Calculated properties

## dehydrated a-SiO2 surface carrying free OH groups (1.4 per nm²) alongside strained, exposed Si atoms, C atom (in C3H5O2; bonded to 2 O and C) of reacted EtCOOH (split into C3H5O2 (on Si) and H (on O)), coverage 0.69 × 10¹⁴ cm⁻²
r2SCAN on r2SCAN+rVV10 geometries results
remark: one small patch, and a learned potential made the glass; the surface is metastable, as it has a lower form; other products may be lower
Q_Bader of C (ground state): 1.56 e